Computed values

With DFT-r2SCAN, we obtain for InN₂Sc (R3m) (ε_[11-20] = +1.5%, uniaxial) a computed bandgap of 1.61 eV.